## wurtzite GaN, Sc substitutional on Ga complexed with a Mn substitutional on Ga, charge -1, spin 5/2, about Cs symmetry, nucleus: Ga with 4 N at 1.91 to 1.96 Å, 3.21 Å from the atom with the most spin, mean of 4 alike
PBEsol on HSE06 geometries results
remark: the isotropic part lacks core polarization
Fermi contact term for ⁶⁹Ga: 13.5 MHz
Ga-69 dipolar hyperfine constant A_dip (A∥ = A_iso + 2A_dip): 0.63 MHz

## β-Ga2O3, Sn substitutional on Ga complexed with a Li substitutional on Ga, charge +1, spin 1, on the Ga site with 4 O at a mean 1.84 Å and the Ga site with 6 O at a mean 2.00 Å, about Cs symmetry, nucleus: Ga with 4 O at 1.82 to 1.86 Å, 3.3 Å from the atom with the most spin
hybrid DFT (HSE06) results
remark: the isotropic part lacks core polarization
Fermi contact term for ⁶⁹Ga: -14.8 MHz
Ga-69 dipolar hyperfine constant A_dip (A∥ = A_iso + 2A_dip): 0.39 MHz